{"formula": "W6O15N", "sg": "Pm", "xc": "r2SCAN", "maximum on-site magnetic moment [μB]": 0.13, "saturation magnetisation μ_0M_s [T]": 0.03, "magnitude of the spin polarization at the Fermi level [%]": 7, "energy change from FM to the most stable non-FM ordering [meV per magnetic atom]": 7}
{"formula": "rhombohedral MgV₂N₃", "sg": "R3̄m, No. 166", "xc": "r2SCAN", "remark": "the magnetic order is undecided", "maximum on-site magnetic moment [μB]": 0.40, "saturation magnetisation μ_0M_s [T]": 0.00, "magnitude of the spin polarization at the Fermi level [%]": 0.00, "energy change from FM to the most stable non-FM ordering [meV per magnetic atom]": -2}
{"formula": "rhombohedral CaGd₂ThAs₄", "sg": "R3̄m, No. 166", "xc": "r2SCAN+rVV10", "maximum on-site magnetic moment [μB]": 7.02, "saturation magnetisation μ_0M_s [T]": 0.00, "energy change from FM to the most stable non-FM ordering [meV per magnetic atom]": -2}
{"formula": "ScTiAu4", "sg": "P4/mmm", "xc": "r2SCAN", "remark": "the magnetic order is undecided", "maximum on-site magnetic moment [μB]": 0.52, "saturation magnetisation μ_0M_s [T]": 0.00, "magnitude of the spin polarization at the Fermi level [%]": 0.00, "energy change from FM to the most stable non-FM ordering [meV per magnetic atom]": -3}